Simulation summary

| compound | symmetry | functional | result |
|---|---|---|---|
| TlRh(SO4)2 | C2/m | r2SCAN | EFG Vzz (Tl) -7.85 ×10²¹ V/m²; EFG asymmetry parameter η at the Tl site 0.65; EFG Vzz (Rh) 1.64 ×10²¹ V/m²; EFG asymmetry parameter η at the Rh site 0.51; EFG Vzz (S) -2.56 ×10²¹ V/m²; EFG asymmetry parameter η at the S site 0.24 |
| MgScLa2O | P4/mmm | r2SCAN | EFG Vzz (La) -3.37 ×10²¹ V/m²; EFG asymmetry parameter η at the La site 0.77; La NQCC (absolute value) 16.8 MHz; frequency of the uppermost La NQR line 3.37 MHz; EFG Vzz (Sc) -8.98 ×10²¹ V/m²; EFG asymmetry parameter η at the Sc site 0.00 |